Q: What does r²SCAN-L give for Rb4HClBr2 (space group No. 10) (remark: doubtful)?
A: The average electron effective mass is 0.97 m_0.